First-principles data

With PBEsol+D3, we obtain for cubic CaSiO3 perovskite [Pm-3m] a me* of 0.50 mₑ.

With DFT-PBEsol, we obtain for ordered Cd₀.₅Zn₀.₅Te [P4̄m2, tetragonal] (+3% uniaxial strain along [110]) a me* of 0.07 mₑ.